{"compound": "rhombohedral Sc4RuZnGa2", "space_group": "R-3m", "system": "Ir(Ru) defect, 1 out of 4", "method": "LDA", "DOS within ~0.4 eV of E_F [states/eV per atom]": 0.503}
{"compound": "MgLaSn2", "space_group": "I-42m", "method": "vdW-DF2", "DOS within ~0.4 eV of E_F [states/eV per atom]": 0.344}
{"compound": "tetragonal Ta2Ru3Co3", "space_group": "P4mm", "system": "neutral V(Ru) defect (next to 4 Co, 4 Ru and 4 Ta), 32-atom supercell", "method": "HSE12", "DOS within ~0.4 eV of E_F [states/eV per atom]": 0.508}
{"compound": "Sc2VInN", "space_group": "P4/mmm", "method": "PBEsol", "DOS within ~0.4 eV of E_F [states/eV per atom]": 0.624, "degree of spin polarisation around E_F [%]": -17.01, "maximum atom-resolved spin moment [μ_B]": 0.702}